| Compound | Space group | System | Functional | Remark | Result |
|---|---|---|---|---|---|
| polar orthorhombic (Pca21) ZrO2 with N on 1.56% of the anion sites and F on 1.56% of the anion sites | - | stress-free, Zr32O62NF cell, uniform polarization reversal with the polar and spacer layers swapping roles | r²SCAN | not checked against measurements | energy barrier for polarization reversal 52.4 meV per formula unit; energy of the polarization-reversed state with respect to the starting state, for a fixed dopant arrangement 25.3 meV per formula unit; spontaneous polarization P_s (half the switched charge along c) 50.5 μC/cm² |
| Ge4SeS3 | P-1 | Si-on-S substitution, ordered compound, not a random alloy, Wyckoff site 2i, 3 × Ge at d_avg = 2.44 Å | HSE | a charge may not be stable | (2+/4+) transition level above the valence band 0.11 eV; (2+/4+) transition level below the conduction band 1.53 eV; (+/2+) double donor level above the valence band 0.33 eV; (+/2+) double donor level below the conduction band 1.31 eV; (0/+) donor level above the valence band 0.36 eV; donor ionization energy (0/+) 1.27 eV |
| 4H-SiC | - | Be-B pair (Be_Si–B_Si), 4H polytype, charge 0, spin 1/2, on the hexagonal site of Si and the hexagonal site of Si, about C1 symmetry, nucleus: C with 4 Si at 1.89 to 1.93 Å, 3.06 Å from the atom with the most spin | r2SCAN on HSE06 geometries | the cell is far too small for this state; in a test radical the isotropic part was over 25% off the all-electron value | carbon-13 contact hyperfine coupling 4.82 MHz; dipolar ¹³C hyperfine coupling constant T (A∥ = a_iso + 2T) 3.12 MHz |
| the aqueous conversion of [Mn(C3H4N2)2(H2O)4]²⁺ (octahedral, sextet, ligand bound by 2 ring N, protonated at ring N ×2) to [Mn(C3H4N2)2(H2O)5]²⁺ (pentagonal bipyramidal, sextet, ligand bound by 2 ring N, protonated at ring N ×2) | - | balanced by liquid water; ligand, in any protonation state: imidazole | PBE0-D3(BJ)/SMD//B3LYP-D4 with no outer waters | not checked against measurements | Gibbs energy change under standard-state conditions at 25 °C 24.4 kJ mol⁻¹ |
| clean RuAl(110) surface | - | ordered monolayer of the carboxylic acid C5H10O2 (R-COOH → RCOO* + ½ H2, R = butyl), Γ = 3.19 molecules nm⁻², 2/cell | rev-vdW-DF2 | this kind of calculation missed its lab check; r2SCAN+rVV10's magnetism here may be an artefact; such changes were mostly too negative | ΔWF upon coating -1.15 eV |
| Re | P63/mmc | free-standing 0.67 nm thick (0001) film, 3-atomic-layer film with current flowing along [11-20] at 300 K | PBEsol on rescaled r2SCAN geometries | not checked against measurements | Sharvin conductance per unit width with E_F shifted by -0.2 eV 14.3 G₀/nm; Sharvin conductance per unit width with E_F shifted by -0.1 eV 15.2 G₀/nm; Sharvin conductance per unit width with E_F shifted by +0.1 eV 14.5 G₀/nm; Sharvin conductance per unit width with E_F shifted by +0.2 eV 13.2 G₀/nm |
| outward migration of nitrogen at the Ni/Si-terminated (010) surface of NiSi | - | cell convention b < a < c, the least tightly bound atom in a 10.4 N/nm² overlayer (6 per cell), the others kept adsorbed, most stable site with 2.15 Å ≤ d ≤ 4.3 Å → most stable site with d ≤ 2.15 Å, d the depth | rev-vdW-DF2 | not checked against measurements; a whole plane shifted sideways, so it may depend on the slab's size; not the effective barrier, as the route passes a lower minimum that would trap the atom | energy of the saddle point relative to the starting site, without zero-point energy 0.86 eV |
| transition state in the aqueous cleavage of the Si-Cl bond of Si(SiH3)3-Cl (a cluster model of silicon after a halogen's etch) by water | - | no further explicit waters, etchant at 1 mol/L, direct path with no adduct; at this point: Si-O forms, Si-Cl breaks and H transfer | B3LYP-D4/C-PCM | - | Si–Cl(leaving group) distance 2.375 angstrom; magnitude of the imaginary vibrational frequency 120 1/cm; r(Si–O, forming) 2.009 angstrom; bond angle between the attacking and departing groups 77 deg |
| SiBrCl on the Sc/Si-terminated ScSi(010) surface (c < a < b setting) | - | - | optB88-vdW//rev-vdW-DF2 | the same calculation in rev-vdW-DF2 missed its lab check; some starts fell apart, so it may be short-lived | ΔE_f [HCl(g)/SiH4(g)/HBr(g)/H2(g) reference] -3.63 eV |
| ZnSe (F-43m) with 6.25% of the Zn atoms replaced by Li (1.4×10²¹ cm⁻³) | - | neutral dopants in a periodic supercell, undoped r2SCAN lattice parameters, without SOC | HSE06 on r2SCAN geometries | not checked against measurements | doping-induced valence band edge shift (aligned at the host cores) 0.095 eV; VBM spectral weight 98 %; VBM weight on Li 0.6 %; change in CBM energy due to doping, with the host atom cores as reference 0.201 eV; retained spectral weight at the conduction band minimum (CBM) 96 %; Li share of the CB edge 0.6 % |
| zinc-blende SiGe | - | P-B pair (P_Si–B_Ge), an ordered alloy, charge 0, C3v symmetry, local vibrational mode: the highest of 5, 2-fold degenerate | HSE06 at r2SCAN's lattice | - | harmonic mode frequency ω (64-site supercell, Brillouin zone sampled at one point) 610 1/cm |
| clean Rh(111) | - | band of the bend of CH bonded to two C and Ru (mixed with the C-C stretch of CH bonded to two C and Ru; the 4th highest in wavenumber of 6 such; 2 modes per cell) at the reacting site after the step RuCp2 → Ru(C5H5)* + C5H5*, in-plane cell area of 1.0 nm² | rev-vdW-DF2 | not checked against measurements; the product may have lower forms | infrared intensity I_⊥ (per cell, field perpendicular to the surface plane) 0.0 km/mol |
| diamond cubic Si | Fd-3m | Au on Si's site next to interstitial Mn, charge -1, spin 5/2, about C3v symmetry, nucleus: Si with 3 Si at 2.32 Å and 1 Au at 2.33 Å, 4.84 Å from the atom with the most spin | DD-PBE0 on HSE06 geometries | sensitive to the k-mesh; the isotropic part lacks core polarization | isotropic ²⁹Si hyperfine parameter A_iso 3.18 MHz; anisotropic ²⁹Si hyperfine constant b (A∥ = a + 2b) -0.15 MHz |
| OH-terminated m-ZrO2(-111) (4.5 bridging OH nm⁻²) | - | N atom (in C7H12NZr; bonded to 2 C and Zr, and to Zr of the surface) of the adsorbed product of the step O-Zr(C5H5)(NMe2)2* → O-ZrH(C5H5)(NMe2)* + MeN=CH2 (earlier: ZrCp(NMe2)3 binds at O-H and loses NMe2 as HNMe2), at a coverage of 0.75/nm² | PBEsol ΔSCF on r2SCAN+rVV10 geometries | not checked against measurements; the product may have lower forms | ΔE_B(N 1s) referenced to the mean of 3 N atoms bonded to 2 C and Zr in gas-phase CpZr(NMe2)3 -0.24 eV |
| oxygen vacancy near the a-La2O3/a-SiO2 interface | - | distance to interface 1 = 3.3 Å, in a-SiO2, Si coordination number 2 | HISS | one site in one model; the same calculation in HSE06 missed its lab check | defect level (+2/0) above E_V of a-La2O3 1.13 eV |
| a-Ga-Zn-O (cation ratio Ga:Zn = 1:2) | - | Zn atom (neighbours O at 1.91, 1.97, 1.98 and 2.04 Å; nearest metal Zn at 2.77 Å; 3.56 Å from the defect) at interstitial H (charge +1; as a hydroxyl; nearest metals Ga at 2.5 Å, Zn at 2.6 Å, Zn at 2.7 Å, Ga at 2.8 Å and Zn at 3.0 Å) | HSE06 on r2SCAN geometries | such values missed their lab check; a learned potential made the glass; includes a lasting rearrangement of the glass; the sign means little, as η is near 1 | QCC C_Q for Zn-67 -17.1 MHz; asymmetry η_Q of the quadrupole coupling tensor 0.92 |